bare silicon (001) surface with a 2×1 reconstruction, band of the symmetric Ge-H stretch of GeH2 bonded to Ge (one mode per cell) at the reacting site after the step Ge2H6(g) → Ge2H5* + H* (at neighbouring atoms of two dimers in one row (bare Si and bare Si)), 2.4 nm² cell by DFT (PBEsol) (remark: the product may have lower forms) => average length of the stretching bonds 1.534 Å
OH-terminated amorphous SiO2 (4.1 OH nm⁻²), band of the symmetric C-H stretch of CH3 bonded to C (one mode per cell) at the reacting site after the step O-H* + Si(nPr)Cl3 → O-Si(nPr)Cl2* + HCl, 1.5 nm² cell by rev-vdW-DF2 (remark: one small patch, and a learned potential made the glass; the product may have lower forms) => average length of the stretching bonds 1.102 Å